Calculated properties

| compound | space group | system | method | work function Φ [eV] |
|---|---|---|---|---|
| PrRh3C | Pm-3m | (100) surface, ending in PrRh over Rh2C | DFT (r2SCAN) | 3.15 |
| ZrOsGe | P-62m | (10-10) surface, ending in Zr over Ge | DFT (r2SCAN) | 4.02 |
| rhombohedral Li<sub>3</sub>In<sub>2</sub> | #166 | (0001) surface, Li-terminated, with In beneath | DFT (r2SCAN) | 2.94 |
| rhombohedral Co<sub>3</sub>Ga<sub>4</sub> | #166 | (01-12) surface, terminated by a half layer of Co, with 2 Ga beneath | DFT (r2SCAN) | 4.59 |